DFT results

Formula & Case & Method & Remark & Result \\
\hline
freestanding HfO$_{2}$ membrane with (011) faces and 8 cation layers, derived from the polar oIII polymorph (Pca2_1) & polar c axis, 1 O replaced by N on the positive surface and 1 by F on the negative surface per 37 Å² cell & r²SCAN+rVV10 & not checked against measurements; rough, as the bare film leaves this phase & energy change from the bare film (per pair of charges put on the faces, taking up HF and NH3 and giving off H2O, negative if favorable) 1.560 eV \\
unsupported 6-cation-layer ZrO$_{2}$ (001) slab cleaved from the tetragonal P42/nmc phase & indexed with a = 3.6 Å, b = 3.6 Å, c = 5.2 Å, coverage of 3 H$_{2}$O per 26 Å² on each surface & one-shot HSE06 on r²SCAN+rVV10 orbitals and geometries & the same calculation in r2SCAN+rVV10 missed its lab check; the film left that phase as it relaxed, and what it became depends on the search & average adsorption energy E$_{ads}$ per H$_{2}$O molecule, referenced to the clean slab (negative if favourable) -0.912 eV \\